DFT results

We ran HSE06 on Mn substituting for W in WAl3 (space group Pmm2) (1 in 8) (remark: doubtful: the cell isn't fully relaxed) and found that its average DOS within approximately ±0.4 eV of the Fermi level is 0.247 states/eV per atom, its spin polarization ratio near the Fermi energy is -16.18 %, its net magnetic moment of the simulation cell (spin only) is 3.181 μB and its maximum local spin moment is 3.849 μB.
When Sn6SiGe7 (space group R3m) is calculated with SevenNet-l3i5+D3(BJ) (machine-learned potential), the K0 is 56 GPa.